| Compound | Space group | System | Functional | Remark | Result |
|---|---|---|---|---|---|
| (100)-oriented LaAu2Ag2 surface | I4/mmm, No. 139 | t_film = 6.0 Å | HISS | - | N(E) within ~0.2 eV of E_F 0.386 states/eV per atom |
| wolframite-type magnesium tungsten oxide | - | rhenium substitutional on magnesium, 1/4 substitution | r²SCAN | doubtful | maximum spin magnetic moment on a single atom 1.027 μB |
| RbBaBr3 | Pmmn, No. 59 | cesium substitutional on rubidium, 1/6 substitution | r2SCAN+rVV10 | doubtful: it includes the strain energy of another functional's geometry | substitution energy E_sub -0.17 eV |
| Ba2Y4Se3S3 | C2/m, No. 12 | - | TM | - | N(E) within ~0.4 eV of E_F 0.409 states/eV per atom |
| InSbSe3 | - | neutral Sb vacancy in a sheet, 35-atom cell | GGA-PBEsol | doubtful | work function Φ 5.59 eV |
| UTcC2 | Pnma, No. 62 | - | r2SCAN+SOC | - | N(E) within ~0.4 eV of E_F 1.124 states/eV per atom |
| CsBrClF | P63mc | - | WC | doubtful: it includes the strain energy of another functional's geometry | formation enthalpy -1.50 eV per atom |
| Ga2B3N3As2 | Cm, No. 8 | - | r2SCAN+SOC | - | N(E) within ~0.4 eV of E_F 0.143 states/eV per atom |
| Sc8P3S4 | C2/m, No. 12 | neutral phosphorus vacancy (site 2 of 2), periodic cell with 30 atoms | r²SCAN | - | mean radial shift ⟨Δr⟩ of the defect's first neighbours (negative if inward) 0.042 angstrom; largest displacement magnitude among host-lattice atoms 0.053 angstrom |
| MgLa2CoC | P4/mmm, No. 123 | - | r2SCAN-L | - | N(E) within ~0.4 eV of E_F 0.695 states/eV per atom |
| Ga8Te3Se5 | - | arsenic substitutional on selenium (site 1 of 5) in a sheet, 10% As substitution | r²SCAN | - | net magnetic moment of the simulation cell (spin only) 1 μB; maximum spin magnetic moment on a single atom 0.251 μB |
| (010)-oriented TaNbMoP3 surface | Amm2, No. 38 | t_film = 6.5 Å | GGA-PBEsol | doubtful: the cells may differ in a second way, such as a distortion that only some of them made, so their differences needn't come from the stated change | specific surface energy 2.51 J/m² |
| TiPt4 | Imma, No. 74 | - | GGA-PBEsol | - | formation enthalpy -0.66 eV per atom |
| silver(I) phosphate (Ag3PO4) | P-1, No. 2 | cobalt substitutional on silver (4-fold site), 1/12 substitution | r²SCAN | - | unit-cell parameter a 4.725 angstrom; unit cell dimension b 5.713 angstrom; unit-cell parameter c 9.218 angstrom; average nearest-neighbor distance at the 4-coordinate dopant site 2.056 angstrom; change in average atomic volume -1.593 % |
| Cs4HCl2Br | P2/m, No. 10 | neutral cesium vacancy (next to 2 Br, 3 Cl and 1 H), periodic cell with 32 atoms | r²SCAN | - | net magnetic moment of the simulation cell (spin only) 1 μB; maximum spin magnetic moment on a single atom 0.357 μB |
| Ti3Mo2Co | P4/mmm | - | r2SCAN+rVV10 | - | magnetic moment per atom 0.04 μB per atom |
| Ru2PtAg | R3m | (11-20) surface, 6.8 Å film | r²SCAN | - | work function Φ 4.48 eV |
| PtPdAgB | R3m | (11-20) surface, 7.7 Å film | r²SCAN | - | N(E) within ~0.2 eV of E_F 0.287 states/eV per atom |
| Cu2Sn3 | - | (0001)-oriented film, ca. 13 Å thick, outermost tin exchanged for aluminum | PBEsol+SOC | - | work function Φ 4.21 eV |
| angelellite (Fe4As2O11) | - | manganese substitutional on iron (site 2 of 2), 1/8 substitution | TM | not the ground state; doubtful: it includes the strain energy of another functional's geometry | substitution energy E_sub -1.38 eV |
| beta-RbCrCl3 | C2/m | (100) surface, 12.0 Å film | r²SCAN | not the ground state; doubtful: the cells may differ in a second way, such as a distortion that only some of them made, so their differences needn't come from the stated change | calculated bandgap energy 0.95 eV |
| vacancy-ordered double perovskite Rb2SnCl6 | Fm-3m | K substituting for Rb, 1 in 8 | GGA-PBEsol | - | substitution energy E_sub 0.17 eV |
| Ag5Al | - | (10-10)-oriented film, thickness ≈ 9 Å, indexed as {11-20} in the underlying hexagonal cell, Au substituted for the outermost Ag | GGA-PBEsol | - | N(E) within ~0.2 eV of E_F 0.341 states/eV per atom |
| BaCaZnBi2 | Cmc2_1, No. 36 | - | HSE | - | calculated bandgap energy 0.41 eV |